DFT results

compound & system & functional & remark & result \\
\hline
metal-ferroelectric-metal stack of (001)-oriented P4mm BaTiO$_3$ and Cr(001) electrodes at zero bias & 17 cation planes thick, ending in BaO, bcc Cr strained to fit the film, started as one domain, polarity named as it started & LDA on r²SCAN+rVV10 geometries & not checked against measurements; the film split into two opposed domains, so its polarization and field are only means; carriers spilled into the film in r2SCAN+rVV10, so barriers and fields reflect a pinned band edge, not the interface; rough, as the potential in the film isn't linear & out-of-plane electric field E$_{film}$ (negative if opposed to the polarization P) 0.0 MV/cm \\
a shorted capacitor of polar (Pca21) ZrO2 (111) between Au(111) electrodes & 6 cation planes thick, fcc Au strained to fit the film, abrupt single-domain model, polarization counted from cubic fluorite & RPBE on r²SCAN+rVV10 geometries & not checked against measurements; the electrode is strained by up to 6.8%; an electrode reconstructed & out-of-plane electric field E$_{film}$ (negative if opposed to the polarization P) -1.9 MV/cm \\
wurtzite-phase Al$_{0.67}$Sc$_{0.33}$N(0001) layer between two molybdenum (110) contacts held at the same potential & 8 cation planes thick, ordered alloy with zigzag chains of the rarer cation, bcc Mo strained to fit the film, single domain, with Ti in place of the metal of the electrode's first plane at its top interface, polarized away from the top interface & r²SCAN+rVV10 & not checked against measurements & out-of-plane electric field E$_{film}$ (negative if opposed to the polarization P) 5.6 MV/cm \\
a shorted capacitor of tetragonal (P4mm) BaTiO3 (001) between VN(001) electrodes & 16 cation planes thick, ending in TiO2 below and BaO above, rock-salt VN strained to fit the film, abrupt single-domain model, polarized toward the top interface & LDA on r²SCAN+rVV10 geometries & not checked against measurements; carriers spilled into the film in r2SCAN+rVV10, so barriers and fields reflect a pinned band edge, not the interface & out-of-plane electric field E$_{film}$ (negative if opposed to the polarization P) 0.3 MV/cm \\
shorted capacitor of tetragonal (P42/nmc) HfO2 (100) between O-ended RuO2(100) electrodes & 8 cation planes thick, clamped to the polar phase's lattice, pseudocubic indices, fourfold axis in the plane along the polar phase's long axis, rutile RuO2 strained to fit the film, abrupt single-domain model & PBEsol on r²SCAN+rVV10 geometries & not checked against measurements; the film's middle turned polar; an electrode reconstructed & magnitude of the film's internal electric field along the surface normal 0.4 MV/cm \\
RuAl(110)/Pca2_1-Hf$_{0.5}$Zr$_{0.5}$O$_2$(001)/RuAl(110) heterostructure under short-circuit boundary conditions & 8 cation planes thick, ordered alloy, CsCl-type RuAl strained to fit the film, abrupt single-domain model, polarization counted from cubic fluorite, with 1/2 O removed for each outermost cation at its top interface, polarized away from the top interface & RPBE on r²SCAN+rVV10 geometries & not checked against measurements & out-of-plane electric field E$_{film}$ (negative if opposed to the polarization P) 2.1 MV/cm \\
a shorted capacitor of wurtzite Al0.67Sc0.33N (0001) between N-ended TiN(111) electrodes & 8 cation planes thick, ordered alloy with zigzag chains of the rarer cation, rock-salt TiN strained to fit the film, abrupt single-domain model & PBEsol in Quantum ESPRESSO on r²SCAN+rVV10 geometries & not checked against measurements; the electrode is strained by up to 5.6% & out-of-plane electric field E$_{film}$ (negative if opposed to the polarization P) 0.1 MV/cm \\
shorted capacitor of polar (Pca21) Hf0.5Zr0.5O2 (001) on Ti-ended TiN(111) and under RuAl(110) & 8 cation planes thick, ordered alloy, rock-salt TiN and CsCl-type RuAl strained to fit the film, abrupt single-domain model, polarization counted from cubic fluorite, polarized toward the top interface & LDA on r²SCAN+rVV10 geometries & not checked against measurements & out-of-plane electric field E$_{film}$ (negative if opposed to the polarization P) 4.2 MV/cm \\
shorted FeCAP made of (001)-oriented Pca21 Hf$_{0.5}$Zr$_{0.5}$O$_2$ and Mo(110) electrodes & film 8 cation planes thick, ordered alloying, bcc Mo at the film's in-plane lattice constant, sharp monodomain, cubic fluorite reference for P, W monolayer substituting the top electrode's film-side first plane, polarization pointing from the top interface toward the bottom & r²SCAN+rVV10 & not checked against measurements & out-of-plane electric field E$_{film}$ (negative if opposed to the polarization P) 0.4 MV/cm \\
a shorted capacitor of tetragonal (P4mm) BaTiO3 (001) on SrO-ended SrRuO3(001) and under Pt(001) & 17 cation planes thick, ending in TiO2, cubic perovskite SrRuO3 and fcc Pt strained to fit the film, abrupt single-domain model, polarized away from the top interface, reached by spontaneous reversal from the opposite polarity & r²SCAN+rVV10 & not checked against measurements; sensitive to spin; a band edge is near the Fermi level in r2SCAN+rVV10, so carriers may spill into the film & out-of-plane electric field E$_{film}$ (negative if opposed to the polarization P) -0.6 MV/cm \\
polar o-phase (Pca21) Hf$_{0.5}$Zr$_{0.5}$O$_2$ (001) layer between two grounded Si-terminated CoSi$_2$ (001) contacts & 8 cation planes thick, ordered alloy, fluorite-type CoSi2 strained to fit the film, abrupt single-domain model, polarization counted from cubic fluorite, with 1/2 O added and 1/2 H added for each outermost cation at its top interface, polarized toward the top interface & r²SCAN+rVV10 & not checked against measurements; the electrode is strained by up to 5.1%; an electrode reconstructed & out-of-plane electric field E$_{film}$ (negative if opposed to the polarization P) -5.7 MV/cm \\
wurtzite-phase Ga$_{0.67}$Sc$_{0.33}$N(0001) layer between two silver (111) contacts held at the same potential & 8 cation layers thick, ordered alloy with minority cations in zigzag chains, fcc Ag strained to match the film, abrupt interfaces, single domain & PBEsol on r²SCAN+rVV10 geometries & not checked against measurements & out-of-plane electric field E$_{film}$ (negative if opposed to the polarization P) -3.9 MV/cm \\
tetragonal P4mm KNbO$_3$(001) slab between two Ir-terminated IrAl(001) contacts held at the same potential & 16 cation planes thick, ending in NbO2 below and KO above, CsCl-type IrAl strained to fit the film, abrupt single-domain model, polarized toward the top interface, reached by spontaneous reversal from the opposite polarity & LDA on r²SCAN+rVV10 geometries & not checked against measurements; the electrode is strained by up to 6.1%; sensitive to the k-mesh; carriers spilled into the film in r2SCAN+rVV10, so barriers and fields reflect a pinned band edge, not the interface & out-of-plane electric field E$_{film}$ (negative if opposed to the polarization P) -1.1 MV/cm \\
ferroelectric Pca2_1 HfO$_2$(001) film sandwiched between Ti-terminated TiN(111) electrodes under short-circuit conditions & 8 cation planes thick, rock-salt TiN strained to fit the film, abrupt single-domain model, polarization counted from cubic fluorite, with 1/2 O removed and 1/2 N added for each outermost cation at its top interface, polarized toward the top interface & LDA on r²SCAN+rVV10 geometries & not checked against measurements; a band edge is near the Fermi level in r2SCAN+rVV10, so carriers may spill into the film & out-of-plane electric field E$_{film}$ (negative if opposed to the polarization P) -3.2 MV/cm \\
a shorted capacitor of polar (Pca21) Hf0.5Zr0.5O2 (001) between N-ended HfN(111) electrodes & 8 cation planes thick, ordered alloy, rock-salt HfN strained to fit the film, abrupt single-domain model, polarization counted from cubic fluorite & PBEsol on r²SCAN+rVV10 geometries & not checked against measurements; the electrode is strained by up to 5.3%; an electrode reconstructed; sensitive to spin & out-of-plane electric field E$_{film}$ (negative if opposed to the polarization P) -3.6 MV/cm \\
shorted FeCAP made of (001)-oriented Pca21 ZrO$_2$ and W(110) electrodes & 8 cation planes thick, bcc W strained to fit the film, abrupt single-domain model, polarization counted from cubic fluorite, with 1/2 O removed for each outermost cation at its top interface, polarized away from the top interface & r²SCAN+rVV10 & not checked against measurements & out-of-plane electric field E$_{film}$ (negative if opposed to the polarization P) 2.9 MV/cm \\
ferroelectric Pca2_1 Hf$_{0.5}$Zr$_{0.5}$O$_2$(001) film sandwiched between Ti-terminated TiN(111) electrodes under short-circuit conditions & 8 cation planes, ordered alloy model, TiN in the rock-salt structure strained to fit the film, abrupt interfaces with a single polar domain, P counted from cubic fluorite, top-interface first electrode plane with its metal swapped for Ru, polarized away from the top interface & PBEsol on r²SCAN+rVV10 geometries & not checked against measurements; the film became distorted at an interface & out-of-plane electric field E$_{film}$ (negative if opposed to the polarization P) -4.9 MV/cm \\
shorted thin-film capacitor of wurtzite-structured Al$_{0.86}$B$_{0.14}$N(0001) with Nb-terminated NbN(111) as top and bottom electrodes & single-domain film 8 cation planes thick, less abundant cation ordered in zigzag chains, NbN in the rock-salt structure strained to match the film & PBEsol on r²SCAN+rVV10 geometries & not checked against measurements; an electrode reconstructed; an interface reacted & out-of-plane electric field E$_{film}$ (negative if opposed to the polarization P) 2.3 MV/cm \\
a shorted capacitor of polar (Pca21) Hf0.5Zr0.5O2 (001) between W(110) electrodes & 8 cation planes thick, ordered alloy, bcc W strained to fit the film, abrupt single-domain model, polarization counted from cubic fluorite, with 1/2 O removed and 1/2 N added for each outermost cation at its top interface, polarized away from the top interface & r²SCAN+rVV10 & not checked against measurements & out-of-plane electric field E$_{film}$ (negative if opposed to the polarization P) 2.6 MV/cm \\